Simulation summary

formula; space group; theory; computed Eg (G0W0) [eV]
Tl2ZrI6; No. 148; G₀W₀@r²SCAN; 3.14